Calculated properties

According to HSE06, Zr-site Tc (TcZr) in monoclinic zirconium dioxide (space group #14) (total magnetic moment 3 μB for q = 0 and 2 μB for q = -1) (remark: such energies were too low in their lab check) has a vertical emission energy if radiative (electron capture at charge 0) of 0.57 eV and a vertical photoionization energy (electron release from charge -1) of 2.23 eV.
According to DD-r2SCAN, interstitial W in monoclinic HfO2 (space group P21/c) (net spin 0 μB at charge +4 and 1 μB at charge +3) (remark: the spin is unsure; a lower electronic state was found; an unsure charge correction; such values missed their lab check) has a vertical emission energy if radiative (electron capture at charge +4) of 2.82 eV and a vertical photoionization energy (electron release from charge +3) of 4.86 eV.
According to r²SCAN, the Ti–vacancy complex (TiSi–VSi) in 4H-silicon carbide (h and k Si sites, moment 2 μB for q = 0 and 3 μB for q = -1, metastable structure for q = 0) (remark: the same atoms are lower as another defect; may be a broken-symmetry spin state; the spin is unsure; the pair isn't bound at some charges; such energies were too low in their lab check) has a vertical emission energy if radiative (electron capture at charge 0) of 1.75 eV, a vertical photoionization energy (electron release from charge -1) of 2.19 eV, a vertical emission energy if radiative (hole capture at charge -1) of 0.42 eV and a vertical photoionization energy (hole release from charge 0) of 0.85 eV.